Simulation summary

compound  system  method  remark  site-projected s spin magnetisation (PAW sphere) [electrons]  atomic p spin population (PAW sphere) [electrons]  on-site d spin population (PAW sphere) [electrons]
reduced-density amorphous InGaZnO4 (ρ = 5.53 g cm⁻³)  In atom (neighbours O at 2.17, 2.17, 2.20, 2.22, 2.29 and 2.31 Å; nearest metal Zn at 3.04 Å; 4.66 Å from the defect) at an O vacancy (charge +1; the missing O was bonded to 1 Ga and 2 Zn; nearest metals Ga at 1.6 Å, Zn at 1.9 Å, Ga at 3.0 Å, Zn at 3.2 Å and Ga at 3.7 Å)  HSE06 on r²SCAN geometries  a learned potential made the glass; this form is never the stable one in HSE06  0.001  0.000  0.000